Simulation summary

| Formula | Space group | Theory | Remark | Result |
|---|---|---|---|---|
| Ag4IClBr2 | I-4 | PET-OMat-S (machine-learned potential) | - | VRH shear modulus G 4.68 GPa; modulus of elasticity (Hill average) 13.29 GPa; elastic stiffness constant C11 31.12 GPa; elastic stiffness constant C12 26.37 GPa; elastic stiffness constant C13 26.26 GPa; elastic stiffness constant C33 30.27 GPa |
| CaPt3Cu2 | P6/mmm | DFT-HSE06 | - | VRH shear modulus G 68.13 GPa; modulus of elasticity (Hill average) 176.7 GPa; elastic stiffness constant C11 251.3 GPa; elastic stiffness constant C12 102.1 GPa; elastic stiffness constant C13 83.65 GPa; elastic stiffness constant C33 263.3 GPa |
| Ga3Al2Bi5 | C2 | PET-OMat-S (machine-learned potential) | - | VRH shear modulus G 20.52 GPa; modulus of elasticity (Hill average) 51.65 GPa; largest normal-mode wavenumber at the simulation cell's Brillouin-zone center 260.3 cm^-1; Poisson's ratio ν_H in the Hill approximation 0.259; polycrystalline longitudinal elastic wave velocity v_l 3.132 km/s; transverse elastic wave velocity in the polycrystal 1.787 km/s |
| Os2AlInO8 | P-1 | DFT-r2SCAN | doubtful | VRH shear modulus G 103.2 GPa; modulus of elasticity (Hill average) 269.1 GPa; largest normal-mode wavenumber at the simulation cell's Brillouin-zone center 759.9 cm^-1; mixing enthalpy with respect to P21/c OsAlO4 and P21/c OsInO4 11.00 meV per atom; Poisson's ratio ν_H in the Hill approximation 0.304; polycrystalline longitudinal elastic wave velocity v_l 6.634 km/s |